Calculated properties

With PET-OMat-S (machine-learned potential), we obtain for Fe5Ag3PtNi (Pmm2) a formation enthalpy of 0.21 eV/atom.

With PBEsol, we obtain for InAlSeS (Cm) a volume per atom of 26.5 Å^3/atom.

With HSE06, we obtain for a Te-for-S substitution (Te(S)) in Nb5S4 (I4/m) (site fraction 1/12) a substitution energy E_sub of 1.53 eV.

With PET-OMat-S (machine-learned potential), we obtain for Fe4As4Te3Se (P1) a formation enthalpy of -0.26 eV/atom.

Calculations on the (10-10) surface of ReB2-type WB2 (P63/mmc) (5.0 Å film) with LDA yield an E_vac − E_F of 4.87 eV.

With HSE06, we obtain for Rh2NiInB (P4/mmm) (remark: doubtful: the average over energy may be far from the value at the Fermi level itself, and can even change the other way) a density of states N(E) averaged over approximately E_F ± 0.4 eV of 0.155 states/eV per atom.

Calculations on a ZnHfN2(11-20) slab (R-3m) (5.0 Å thin film) with HSE06 yield a computed direct band gap of 2.255 eV.

Calculations on a neutral Au vacancy (V(Au)) (next to 12 Au) in NiAu7 (Fm-3m) (32-site supercell) with r²SCAN (remark: doubtful: the average over energy may be far from the value at the Fermi level itself, and can even change the other way) yield a density of states N(E) averaged over approximately E_F ± 0.4 eV of 0.528 states/eV per atom.

Calculations on a RaFAt(101) slab (P4/nmm) (8.3 Å thin film) with PBEsol yield a surface formation energy of 0.35 J/m2.

With PBEsol, we obtain for a SrPd2Al(10-10) slab (P63/mmc) (11.3 Å thin film) a density of states N(E) averaged over approximately E_F ± 0.2 eV of 0.566 states/eV per atom.

Calculations on a neutral Cd-on-Zn antisite (Cd(Zn)) in Mg2CdZn2Se5 (I-4m2) (30-site supercell) with PBEsol yield a computed largest energy gap near the Fermi level of 1.349 eV and a computed energy separation between the highest filled and lowest empty states of 1.349 eV.

Calculations on In3FeIr4O14 (R-3m) with PET-OMat-S (machine-learned potential) yield a Debye temperature (elastic) of 445.0 K.

Calculations on the (010) surface of RhAsP (P21/c) (11.8 Å film) with PBEsol yield a surface formation energy of 1.56 J/m2.

With SevenNet-l3i5 (machine-learned potential), we obtain for Zn2Al3GaSe4S4 (P222) a VRH shear modulus G of 25.63 GPa, an isotropic Young's modulus in the Voigt–Reuss–Hill (VRH) scheme of 65.09 GPa, a maximum phonon frequency at Γ (simulation cell) of 437.7 cm^-1, an E_mix (ref. ZnGa2Se2S2 and ZnAl2Se2S2, both P-42m) of -9.840 meV atom⁻¹, a Poisson's ratio (Hill) of 0.270 and an isotropic aggregate V_P of 4.651 km s⁻¹.

With PBEsol, we obtain for MgCdZn2Te4 (P3m1) a directionally averaged hole effective mass (harmonic mean) of 0.250 mₑ, a VRH shear modulus G of 16.06 GPa, an isotropic Young's modulus in the Voigt–Reuss–Hill (VRH) scheme of 42.85 GPa, a second-order elastic constant C11 of 65.26 GPa and a second-order elastic constant C12 of 32.54 GPa.

With rVV10, we obtain for a Sb-for-S substitution (Sb(S)) (site 2 of 3) in In2S3 (P1) (site fraction 1/21) a net spin magnetization integrated over the cell of 1 Bohr magnetons and a maximum atom-resolved spin moment of 0.228 Bohr magnetons.